Simulation summary

- AlVO4 (F-43m), phosphorus on the oxygen site, 1-in-16 replacement: DFT-HSE06 calculated E_LUMO − E_HOMO 2.325 eV, cell spin magnetic moment 1 Bohr magnetons, largest on-site spin moment 0.472 Bohr magnetons
- RhPdBi4 (P4/mmm), Cd substituting for Bi, 1 in 16: DFT-r2SCAN substitution energy 0.21 eV
- Sn2SbSe4 (Fdd2), (100) surface plane, 3.5 Å slab: DFT-HSE06 calculated band gap Eg 0.00 eV
- In5BAs6 (Pm): DFT-r2SCAN average nearest-neighbor distance around In (CN = 4) 2.629 Å
- Mn4GeS8 (R-3m), neutral Mn vacancy (site 1 of 2), 26-atom cell: r²SCAN+rVV10 electronic DOS in a window of about ±0.4 eV centered on the Fermi energy 0.266 states/eV per atom, near-EF spin polarization 48.56 %, cell spin magnetic moment 21.31 Bohr magnetons, largest on-site spin moment 4.085 Bohr magnetons
- CrIr (P-6m2), (11-20) surface plane, 12.0 Å slab: TM surface energy 3.66 J/m²
- IrGe2 (Fm-3m): DFT-r2SCAN lattice constant a 5.919 Å, crystal density 10.81 g cm⁻³, average nearest-neighbor distance ⟨dNN⟩ 2.563 Å, shortest interatomic distance d_min 2.563 Å
- Ag3Br2Cl2 (P-1), (110) surface plane, 9.2 Å slab: r²SCAN+SOC electron work function 6.39 eV
- CaLa4N4 (I4/m), (100) surface, 8.2 Å film: WC surface energy 0.86 J/m²
- MnFe2Al (F-43m), neutral iron vacancy defect (next to 4 Fe and 4 Mn), 32 atoms/cell: PBEsol+DMFT max. long-lived d moment (PM state) 2.981 Bohr magnetons, maximum short-time (τ = 0) d-shell moment 3.275 Bohr magnetons
- RhTeBr, oxygen on the bromine site in a sheet, 1-in-12 replacement: MACE-MPA-0 (machine-learned potential) substitution energy 0.62 eV
- TaNb14Rh (P4/mmm), neutral niobium vacancy defect (site 3 of 5), 32 atoms/cell: r²SCAN+rVV10 electronic DOS in a window of about ±0.4 eV centered on the Fermi energy 1.024 states/eV per atom
- Sc5ZrRh4 (P4/mmm), (110) surface plane, 4.5 Å slab: DFT-r2SCAN average nearest-neighbor distance ⟨dNN⟩ 2.643 Å, film thickness t from the outermost nuclear positions 2.323 Å, shortest interatomic distance d_min 2.577 Å
- ZrTaCSn (P-3m1), (10-10) surface, 11.4 Å film: r²SCAN+D3(BJ) surface energy 2.76 J/m²
- Mn4Ir2Co4NiPdGa4 (I-42m): DFT-PBEsol heat of formation -0.27 eV atom⁻¹
- Fe3Al2Si3 (P-1), tungsten on the iron site (8-fold site), 1-in-12 replacement: DFT-PBEsol (remark: doubtful: the moment doesn't fit the electron count, so bands are partly filled on this k-mesh) calculated E_LUMO − E_HOMO 0.000 eV
- rock-salt ScSe (Fm-3m), niobium on the scandium site, 1-in-16 replacement: DFT-PBEsol electronic DOS in a window of about ±0.4 eV centered on the Fermi energy 0.616 states/eV per atom
- Au7Cu2 (P-62m): PET-OMAD-S (machine-learned potential) lowest optical phonon frequency at Γ (imaginary shown as negative) 32.77 cm⁻¹
- Ti4Rh8NiPd3 (I4/mmm): DFT-r2SCAN average volume per atom 14.0 Å³/atom
- IrIn (C2/m), (100) surface plane, 12.0 Å slab: DFT (LDA) (remark: doubtful: the cells may differ in a second way, such as a distortion that only some of them made, so their differences needn't come from the stated change) electron work function 4.17 eV
- RbTaSBr4 (C2), neutral bromine vacancy defect (2-fold site), 28-atom supercell, elemental reference states: HSE06+D3(BJ) (remark: doubtful: it includes the strain energy of another functional's geometry) formation enthalpy 3.08 eV
- Cu2HgSiSSe3 (Cm), (010) surface plane, 8.0 Å slab: SevenNet-l3i5 (machine-learned potential) surface energy 0.34 J/m²
- La4SbSe3 (Pmmm), S substituting for Se (site 2 of 2), 1 in 12: r²SCAN+D3(BJ)-ATM (remark: doubtful: it includes the strain energy of another functional's geometry) substitution energy -0.29 eV
- NdY3S6 (P21/m), (001) surface plane, 10.6 Å slab: DFT-r2SCAN ionization potential 5.50 eV
- Nb4Mo3Ru7 (P2/m), tantalum on the molybdenum site (8-fold site), 1-in-6 replacement: PET-OMAD-S (machine-learned potential) substitution energy -1.12 eV
- CaY2Se4 (Imma), bismuth on the selenium site (4-fold site), 1-in-32 replacement: DFT-r2SCAN lattice constant a 8.275 Å, lattice parameter b 8.334 Å, c-axis length 11.58 Å, ⟨dNN⟩ (dopant site, 4-fold coordination) 3.188 Å, relative variation of the volume per atom 0.628 %
- TaPt3Ni (C2/c): PET-OMat-S (machine-learned potential) average volume per atom 15.0 Å³/atom
- MgZn2Te3 (Cmc21): DFT-PBEsol heat of formation -0.53 eV atom⁻¹
- LiSr2Fe2N3 (C2/c), neutral nitrogen vacancy defect (6-fold site), 32 atoms/cell: DFT-PBEsol electronic DOS in a window of about ±0.4 eV centered on the Fermi energy 0.463 states/eV per atom, near-EF spin polarization 3.31 %, cell spin magnetic moment 0.508 Bohr magnetons, largest on-site spin moment 1.656 Bohr magnetons
- CrIr3 (Pm-3m): vdW-DF-C09 largest on-site spin moment 1.514 Bohr magnetons
- RhNi3Pd2 (P4/mmm): PBEsol+DMFT calculated band gap Eg 0.00 eV
- Al2BPAs2 (P3m1), (11-20) surface plane, 5.6 Å slab: HISS+SOC ionization potential 5.35 eV